Computed values

Y2IrAu3Al4 (space group P-4m2) was studied in DFT-r2SCAN, where its reflectance (450 nm) equals 44 %, its reflectance (550 nm) equals 48 %, its reflectance (633 nm) equals 58 % and its reflectance (650 nm) equals 59 %.
GaIr₂Nb (space group P4/mmm, no. 123) was studied in DFT-r2SCAN, where its interband ε2 (0.5 eV) equals 16, its interband ε2 (0.75 eV) equals 13, its interband ε2 (1 eV) equals 7.9, its interband ε2 (1.25 eV) equals 6.8, its interband ε2 (1.5 eV) equals 9.7 and its interband ε2 (2 eV) equals 19.
C6H5FN2O (space group P21/c) was studied in DFT-HSE06, where its calculated least direct gap equals 3.73 eV and its calculated band gap with spin-orbit coupling equals 3.73 eV.
Ag₄Au₂Sn₃ (space group C2/m, no. 12) was studied in DFT-r2SCAN, where its electrons per atom (filled shells, Ag 4d) equals 9.8, its band centre from the Fermi level (filled shells, Ag 4d) equals -4.95 eV, its electrons per atom (filled shells, Au 5d) equals 9.7, its band centre from the Fermi level (filled shells, Au 5d) equals -4.89 eV, its electrons per atom (filled shells, Sn 5s) equals 1.7 and its band centre from the Fermi level (filled shells, Sn 5s) equals -7.32 eV.
Within DFT-r2SCAN, La₂O₆ScTl (space group P2₁/c, no. 14) is found to have a field gradient Vzz (Tl) of 6.45 ×10²¹ V/m², a field gradient's asymmetry (Tl) of 0.32, a field gradient Vzz (La) of -13.9 ×10²¹ V/m², a field gradient's asymmetry (La) of 0.45, a quadrupole coupling size (La) of 69.3 MHz and a highest NQR line (La) of 14.5 MHz.
BaGeH₂O₄ (space group Cc, no. 9) was studied in DFT-r2SCAN, where its formation energy equals -1.97 eV/atom.
Within r2SCAN+rVV10, CoNb₃Te₈ (space group P-6m2, no. 187) is found to have an electrons per atom (filled shells, Co 3d) of 8.0, a band centre from the Fermi level (filled shells, Co 3d) of -1.57 eV, an electrons per atom (filled shells, Nb 4d) of 4.3, a band centre from the Fermi level (filled shells, Nb 4d) of -2.35 eV, an electrons per atom (filled shells, Te 5s) of 1.8 and a band centre from the Fermi level (filled shells, Te 5s) of -11.29 eV.
AuPdY₂ (space group P2₁/m, no. 11) was studied in DFT-r2SCAN, where its bulk modulus equals 90 GPa.
Within r2SCAN+rVV10, CuAuTe (space group C2/m) is found to have a plasma frequency of 3.04 eV, a rms Fermi velocity of 6.57 ×10⁵ m/s, a resistivity times mean free path of 36.1 ×10⁻¹⁶ Ω m², a lowest plasma frequency of 2.03 eV, a highest plasma frequency of 4.11 eV and a resistivity times mean free path along best axis of 21.1 ×10⁻¹⁶ Ω m².
Ag2NiInF7 (space group Imma) was studied in r2SCAN+U, where its volume equals 14.1 Å³/atom.
BiNa₃S₆Tb₂ (space group C2/m, no. 12) was studied in DFT-r2SCAN, where its volume equals 23.2 Å³/atom.
AgIn (space group P2₁/m, no. 11) was studied in DFT-r2SCAN, where its mean Bader charge (Ag) equals -0.33 e and its mean Bader charge (In) equals 0.33 e.